First-principles data

Crystal, Case, Method, Remark, Result
amorphous SiO2 surface with 4.1 OH groups per nm², "band of the symmetric C-H stretch of CH3 bonded to Si (2 modes per cell) at the reacting site after the step O-H* + SiMe3Cl → O-SiMe2Cl* + CH4, simulation cell of 1.5 nm²", DFT-PBEsol, "not checked against measurements; one small patch, and a learned potential made the glass; the product may have lower forms; rough, from few k-points", sum of the two in-plane components of the infrared intensity per cell 3.3 km/mol
Ge(100)-(2×1) surface made up of H–Ge–Ge–OH dimers with all OH groups on one side of the row, "band of the bend of GeH bonded to three Ge (2 modes per cell) at the reacting site before the step O-H* + Hf(NMe2)4 → O-Hf(NMe2)3* + HNMe2, simulation cell of 1.3 nm²", DFT-PBEsol, not checked against measurements, "infrared intensity I_⊥ (per cell, field perpendicular to the surface plane) 0.4 km/mol"
β-Si3N4(0001) surface terminated with 6.0 NH2 and 6.0 NH per nm², "band of the symmetric N-H stretch of weakly hydrogen-bonded NH2 bonded to Si (2 modes per cell) at the reacting site after the step N-MoF5* + N2H4 → N-MoF4(NHNH2)* + HF (earlier: MoF6 binds at N-H and loses F as HF; one surface proton had also moved), simulation cell of 1.5 nm²", DFT-PBEsol, "not checked against measurements; the product may have lower forms; rough, from few k-points", sum of the two in-plane components of the infrared intensity per cell 260 km/mol
H-passivated Si(100)-2×1 surface made up of H–Si–Si–H dimers, "band of the antisymmetric C-H stretch of CH3 bonded to N (one mode per cell) at the reacting site after the step Si-H* + Hf(NEtMe)4 → Si-NEtMe* + HfH(NEtMe)3, simulation cell of 1.2 nm²", DFT-PBEsol, not checked against measurements; the product may have lower forms, "infrared intensity I_⊥ (per cell, field perpendicular to the surface plane) 4.4 km/mol"
clean Ru(0001), "band of the B-F stretch of F bonded to B and Ru (one mode per cell) at the reacting site before the step F* + BF2* → BF3 (earlier: BF3 dissociates at its bond to F), simulation cell of 1.0 nm²", r2SCAN+rVV10, not checked against measurements, "infrared intensity I_⊥ (per cell, field perpendicular to the surface plane) 41 km/mol"
(10-10) surface of AlN with one NH2 group bonded to each outermost aluminum and one hydrogen atom to each outermost nitrogen, "band of the rock of CH3 bonded to N (mixed with the rock of CH3 bonded to C; skeletal bend at N bonded to two C and Hf; the 3rd highest in wavenumber of 3 such; one mode per cell) at the reacting site after the step N-H* + Hf(NEtMe)4 → N-Hf(NEtMe)3* + HNEtMe, simulation cell of 0.9 nm²", rev-vdW-DF2, not checked against measurements; the product may have lower forms, "infrared intensity I_⊥ (per cell, field perpendicular to the surface plane) 4.3 km/mol"
"OH-covered monoclinic HfO2(-111) (2.3 terminal OH nm⁻², 2.3 bridging OH nm⁻²)", "band of the O-H stretch of weakly hydrogen-bonded OH bonded to Hf (the lower in wavenumber of 2 such; one mode per cell) at the reacting site after the step O-H* + HfI4 → O-HfI3* + HI, simulation cell of 1.3 nm²", r2SCAN+rVV10, not checked against measurements; the product may have lower forms, "infrared intensity I_⊥ (per cell, field perpendicular to the surface plane) 28 km/mol"
adsorbate-free (0001) surface of the α polymorph of Al2O3, "band of the symmetric Si-C stretch of CH3 bonded to Si (mixed with the motion of the slab's own bonds; one mode per cell) at the reacting site after the step SiMe3(NMe2) → SiMe3* + NMe2*, simulation cell of 1.4 nm²", r2SCAN+rVV10, not checked against measurements; the product may have lower forms, "infrared intensity I_⊥ (per cell, field perpendicular to the surface plane) 5.1 km/mol"